Computed values

ordered ZrS$_{1.5}$Se$_{0.5}$ (Fmm2, No. 42) by GFN1-xTB (tight binding) => lowest zone-center optical phonon frequency (negative if imaginary) -26.85 1/cm
TlY$_{3}$ (Pm-3m, No. 221), biaxial ε$_{∥}$ = +0.75%, (111) plane by PBEsol => lowest zone-center optical phonon frequency (negative if imaginary) 83.19 1/cm
BrCsF$_{2}$ (R-3m, No. 166) by SOGGA => lowest zone-center optical phonon frequency (negative if imaginary) 47.63 1/cm
AgAlNiTi (F-43m, No. 216) by EAM (force field) => lowest zone-center optical phonon frequency (negative if imaginary) 150.5 1/cm